Computed values

Crystal, Symmetry, System, Functional, Remark, Result
a-InGaZnO4, -, "In atom (neighbours O at 2.05, 2.15, 2.16, 2.21 and 2.39 Å; nearest metal Zn at 2.93 Å; 2.14 Å from the defect) at an O vacancy (charge +1; the missing O was bonded to 3 In and 1 Ga; nearest metals In at 2.0 Å, In at 2.1 Å, In at 2.4 Å, Ga at 2.4 Å and Ga at 2.9 Å)", HSE06 on r²SCAN geometries, a learned potential made the glass; this form is never the stable one in HSE06, s-channel spin population in the atom's projector augmented-wave sphere 0.015 electrons; p-orbital spin population in the atom's PAW sphere 0.015 electrons; d spin density integrated over the atom's PAW sphere 0.009 electrons
aluminum nitride, -, "(H_{i} + O_{N}) complex, charge +1, spin 1/2, about Cs symmetry, nucleus: N with 4 Al at 1.87 to 1.90 Å, 2.33 Å from the atom with the most spin, mean of 2 alike", HSE06, this charge is never the stable one, smallest-magnitude principal value of the ¹⁴N hyperfine tensor 5.11 MHz; intermediate-magnitude principal value of the ¹⁴N hyperfine tensor 5.18 MHz; largest-magnitude principal component of the nitrogen-14 hyperfine interaction 15.4 MHz; core-polarization contribution to the ¹⁴N isotropic hyperfine coupling constant -3.13 MHz
amorphous In-Ga-Zn oxide (In:Ga:Zn = 2:1:2), -, "Zn atom (bonded to 4 O; 3.68 Å from the defect) at an O vacancy (charge 0; the missing O was bonded to 1 In, 1 Ga and 2 Zn; nearest metals Zn at 1.5 Å, Ga at 1.7 Å, In at 1.9 Å, Zn at 2.6 Å and Zn at 3.6 Å)", r²SCAN, "such values missed their lab check; a learned potential made the glass; the sign means little, as η is near 1", ⁶⁷Zn NQCC (C_Q) 28.7 MHz; asymmetry parameter η of the electric field gradient tensor 0.99
"SiH2Cl2* on acac-precovered NiSi(111) (mixed Ni–Si termination, 1.9 acac ligands/nm²)", -, "1.54 nm² cell, acac: acetylacetonate", r²SCAN+rVV10//rev-vdW-DF2, the same calculation in rev-vdW-DF2 missed its lab check on clean surfaces, energy of adsorption (negative = exothermic) -0.65 eV
cubic cadmium telluride, F-43m, "lithium interstitial at a coherent twin boundary (CTB) lying on (111), rotation-type twin, total supercell charge +1", PBEsol on r²SCAN geometries, not checked against measurements, "minimum segregation energy over sites in the planar fault, for the side of the polar fault on which the defect has the lower energy, negative if bound to the fault 0.090 eV; dopant segregation energy at the most favorable site near the fault, taken from the side of the polar fault with the lower dopant energy, negative values meaning segregation is favored -0.002 eV"
reactant complex of the gas-phase abstraction Si(CH3)3(N(CH3)2) + OH → Si(CH3)3(N(CH2)(CH3)) + H2O, -, multiplicity = 2, ωB97X-D3(BJ), -, relative entropy at 298 K and 1 bar (vs. separated reactants) -127.9 J/(mol K); additional inter-reactant N–O bond distance 2.21 Å; Mayer bond order for the additional inter-reactant N-O bond 0.33; sum of Hirshfeld charges on the atoms of the first reactant 0.16 e; net spin population on the first reactant fragment 0.31
elementary step AlF2* → AlF* + F* at the Al/Ni-terminated (110) surface of NiAl, -, -, RPBE//rev-vdW-DF2, -, barrier height from the adsorbed reactant to the transition state 0.75 eV
aqueous [CuF(H2O)2] complex, -, "T-shaped, singlet", ωB97M-V/SMD//B3LYP-D4 with no outer waters, -, q_IAO(Cu) 0.74 e; fluorine ligand partial charge from intrinsic atomic orbital analysis -0.86 e; mean IAO fragment charge per aquo ligand 0.06 e; intrinsic atomic orbital (IAO) charge of the most positive hydrogen 0.442 e
indium arsenide, -, "Si_{In}, 1×10²⁰ cm⁻³ of defects in the +1 charge state, neglecting phonon-carrier scattering", HSE06 (partly with r²SCAN force constants) + T-matrix and Boltzmann transport, the same calculation in r2SCAN missed its lab check on dopants that give free carriers; the defect's scattering is probably a little low, ⟨τph-def⁻¹⟩ at 0.5 THz (IFC perturbation only) 0.022 ns⁻¹; ⟨τph-def⁻¹⟩ at 1 THz (IFC perturbation only) 0.68 ns⁻¹; ⟨τph-def⁻¹⟩ at 1.5 THz (IFC perturbation only) 12 ns⁻¹; ⟨τph-def⁻¹⟩ at 2 THz (IFC perturbation only) 49 ns⁻¹
amorphous ternary oxide containing indium and zinc in a mole ratio of 1 to 3, -, "In atom (neighbours O at 2.10, 2.15, 2.15, 2.16 and 2.22 Å; nearest metal Zn at 2.99 Å; 4.89 Å from the defect) at an O vacancy (charge +1; the missing O was bonded to 1 In and 3 Zn; nearest metals Zn at 2.0 Å, Zn at 2.2 Å, In at 2.4 Å, Zn at 2.8 Å and Zn at 3.4 Å)", r²SCAN, a learned potential made the glass; it may ionize in a larger cell; this form is never the stable one in HSE06, s-channel spin population in the atom's projector augmented-wave sphere 0.002 electrons; p-orbital spin population in the atom's PAW sphere 0.000 electrons; d spin density integrated over the atom's PAW sphere 0.000 electrons
non-crystalline In–Ga–Zn oxide with [In]:[Ga]:[Zn] = 4:2:3, -, "O atom (neighbours Ga at 1.89 Å (which has 5 O), In at 2.08 Å (6 O), In at 2.12 Å (6 O); 2.73 Å from the defect) at interstitial H (charge -1; as H on metal; nearest metals In at 1.7 Å, In at 2.4 Å, In at 3.1 Å, Zn at 3.3 Å and Zn at 3.6 Å)", HSE06 ΔSCF on r²SCAN geometries, "not checked against measurements; a learned potential made the glass; usually not the lowest form at this charge; without the cell's charged background, about 0.2 eV higher per unit of positive charge", "O 1s chemical shift in binding energy, referenced to the average of all O sites in the defect-free film -0.30 eV"
CH3NC(CH2)O* + O* → CH3NC(CH)O* + OH* on Ru(10-11), -, -, rev-vdW-DF2, this method missed its lab check, transition-state energy relative to the separately adsorbed reactants 1.41 eV
"Cp–SiI bond scission in adsorbed cyclo[CH(SiI)CHCHCHCH] on Ni-terminated δ-Ni2Si(100) (both fragments adsorbed, axes b < a < c)", -, -, harmonic transition-state theory on r²SCAN+rVV10//rev-vdW-DF2, the same calculation in rev-vdW-DF2 missed its lab check on barriers; a bond is so stretched that an adsorbate may be little more than its pieces, "log10 of the reverse rate coefficient in s⁻¹ per surface site at 300 °C, for unit coverages of the reacting species 6.8"
"O-doped Rh(110) (one substitutional dopant, site 1.2 Å below the surface)", -, off-site relaxation of O, rev-vdW-DF2, "this method missed its lab check on pure metals; metastable, as the impurity lies lower away from the site", "energy to replace one rhodium atom with oxygen, using gaseous H2O minus H2 as the source and solid rhodium as the sink 1.64 eV; segregation energy ΔE_seg referenced to a like site 5.2 Å beneath the surface (negative values favour this site) -1.83 eV"
monoclinic ZrO2, P21/c, "interstitial C, charge +1, spin 1/2, about C1 symmetry, nucleus: O with 1 C at 1.40 Å and 3 Zr at 2.18 to 2.35 Å, 1.4 Å from the atom with the most spin", DD-PBE0 on HSE06 geometries, this charge is never the stable one, isotropic ¹⁷O hyperfine constant A_iso -10.9 MHz; ¹⁷O dipolar hyperfine coupling T (A∥ = a_iso + 2T) -14.6 MHz; quadrupolar coupling constant χ of oxygen-17 -6.62 MHz; Voronoi spin population of the atom 0.088 electrons
gaseous V(NH2)2⁺, -, "triplet, cation of: diamidovanadium", ωB97M-V//ωB97X-D3(BJ), "the singlet is spin-contaminated, so the true gap is probably about twice this", E(singlet) − E(triplet) 0.49 eV
clean InN(11-20), -, "reaction Ga (adatom) + In (top layer) → Ga (top layer) + In (adatom) (an adatom's exchange into the top layer), 1.40 nm² cell", r²SCAN+rVV10, -, zero-point correction to the activation barrier (from an intermediate) -0.01 eV; ΔZPE of reaction 0.02 eV
one Pt atom on free-standing graphene with a six-atom hole (one ring) whose 6 rim atoms are replaced by N, -, "where it lands, in a periodic sheet of 66 atoms", r²SCAN+rVV10, -, vacuum level on the atom's side minus Fermi level 4.12 eV
monoclinic hafnium oxide, P21/c, "(C_{O} + C_{O}) complex, charge -2, on the O site with 4 Hf at 2.14 to 2.25 Å and the O site with 3 Hf at 2.04 to 2.14 Å, atom: Hf with 5 O at 2.03 to 2.48 Å and 2 C at 2.11 to 2.17 Å, 2.1 Å from the defect", r²SCAN, -, ground-state partial charge on hafnium from Bader analysis 2.37 e; Bader charge difference Δq of Hf (defective minus pristine crystal) -0.28 e
SiBr2Cl2* dissociation into SiBr2Cl* and Cl* on the Si-terminated C49-TiSi2(021) surface (a < c < b), -, -, harmonic transition-state theory on rev-vdW-DF2, this method missed its lab check on barriers, "lg(k_fwd/s⁻¹) at 200 °C 7.3; lg(k_fwd/s⁻¹) at 300 °C 8.2; lg(k_fwd/s⁻¹) at 400 °C 8.9; log10 of the reverse rate coefficient in s⁻¹ per surface site at 300 °C, for unit coverages of the reacting species -2.7; log10 γ at 300 °C, γ = reaction probability per gas-surface collision -5.6"
CuAu-I ordered As2GaIn, P-4m2, "migration of the Ti interstitial, an ordered alloy, path: the lowest for long-range travel within one plane, charge +2", PBEsol, a rival form or path lies close; not checked against measurements, "ΔVm (> 0 if the migration barrier rises under compression) 12.8 Å3; dE_m/dε for in-plane biaxial strain, (001) plane (ε > 0 in tension) -26 meV/%; lowest slope of migration energy versus tensile strain among orientations, uniaxial stress along [100] (tetragonal axes) -23 meV/%; (∂Em/∂ε)_max over orientations, uniaxial stress along [100] in the tetragonal setting, tension positive -1 meV/%"
a 4-atom In cluster on α-cristobalite SiO2(101) with 4.9 F per nm², -, lowest flat-lying form, r²SCAN+rVV10, -, "minimum In–In distance within the cluster 2.90 Å; distance to the nearest surface F atom 3.20 Å; total Bader charge of the cluster 0.16 e; sum of the Hirshfeld spin moments of the cluster atoms 1.8 μ_B; cluster–support adhesion energy, E_adh (gas-phase cluster fixed in the adsorbed geometry as reference, positive for binding) 0.44 eV"
substitutional nitrogen impurity (N_O) in amorphous In-Ga-Zn-O of composition In:Ga:Zn = 2:2:1, -, at an O site with original bond lengths of 1.86 and 1.92 Å (Ga–O) and 2.17 Å (In–O), HSE06, "a learned potential made the glass; not checked against measurements, and a related check on crystals missed; a single hole may be bound too weakly; one site in one model", (+/0) defect level below the bottom of the conduction band 1.20 eV; (0/-) defect level below the bottom of the conduction band 1.02 eV; (+/0) defect level above the top of the valence band 1.27 eV; (0/-) defect level above the top of the valence band 1.46 eV
amorphous ternary oxide containing indium and gallium in a mole ratio of 1 to 1, -, "O atom (bonded to 2 In and 1 Ga; 2.80 Å from the defect) at an O vacancy (charge +2; the missing O was bonded to 2 In and 1 Ga; nearest metals In at 2.2 Å, In at 2.2 Å, Ga at 2.3 Å, Ga at 3.5 Å and Ga at 3.5 Å)", HSE06 on r²SCAN geometries, such values missed their lab check; a learned potential made the glass, oxygen-17 quadrupolar coupling C_Q 6.18 MHz